Q: What does DFT (PBEsol) give for Cd at the vanadium position (Cd_V) in VCrO3 (R3c, #161) (substitution level 1/8)?
A: The D(E) averaged from about 0.4 eV below to about 0.4 eV above EF is 0.420 states/eV per atom, the DOS spin polarization near EF is -85.85 %, the total spin magnetic moment of the cell is 11 Bohr magnetons and the largest local magnetic moment (spin contribution) is 2.107 Bohr magnetons.

Q: What does AM05 give for Mo at the Zr position (Mo_Zr) in ZrHfC2 (R-3m, #166) (in-plane biaxial strain of +1%, (0001) orientation (pseudocubic {111}), 1-in-8 substitution)?
A: The D(E) averaged from about 0.4 eV below to about 0.4 eV above EF is 0.215 states/eV per atom.